Computed values

| Compound | Case | Functional | Remark | Result |
|---|---|---|---|---|
| the aqueous cleavage of the Si-N bond of Si(NH2)F2-N(SiH3)2 (a cluster model of silicon nitride) by OH⁻ | 3 further explicit waters, etchant at 1 mol/L, associative path | LC-ωPBE-D3(BJ)/SMD//B3LYP-D4 | this method missed its lab check; in ωB97M-V/SMD it lies below a neighboring minimum, so is no barrier from that side | ΔG‡ of TS4 (H transfer) measured from the separated reactants at 25 °C -5.8 kJ/mol |
| reaction in water in which HF, acting with H₃PO₄, cleaves the Si–O bond of a SiF₃-OSiH₃ cluster used to model SiO₂ | 1 M pre-complexed etchant, +3 explicit H2O, associative route | LC-ωPBE-D3(BJ)/SMD//B3LYP-D4 | this method missed its lab check | G_rel of TS4 (Si-O scission, H transfer, T = 25 °C, isolated reactants as zero) 33.1 kJ/mol; Gibbs energy ΔG of the post-reactive complex relative to the reactants at infinite separation (25 °C) 19.2 kJ/mol |
| hydrolytic Si–O cleavage facilitated by aqueous ethylenediamine in a Si(OSiH₃)F₂-OSiH₃ cluster representing SiO₂ | associative pathway, 3 additional explicit waters, etchant concentration 1 mol/L | PBE0-D3(BJ)/SMD//B3LYP-D4 | this method missed its lab check | Gibbs free energy of the fourth transition state (Si-O bond cleavage) relative to the separated reactants at 25 °C 15.9 kJ/mol; Gibbs energy ΔG of the post-reactive complex relative to the reactants at infinite separation (25 °C) -15.0 kJ/mol |
| H₂SO₄-assisted hydrolysis of the Si–N bond in the silicon nitride cluster model Si(NH₂)₃-N(SiH₃)₂ in aqueous solution | 1 M pre-complexed etchant, +3 explicit H2O, associative route | PBE0-D3(BJ)/SMD//B3LYP-D4 | this method missed its lab check | Gibbs free energy of the fourth transition state (Si-N bond cleavage) relative to the separated reactants at 25 °C -34.9 kJ/mol; Gibbs energy ΔG of the post-reactive complex relative to the reactants at infinite separation (25 °C) -127.3 kJ/mol |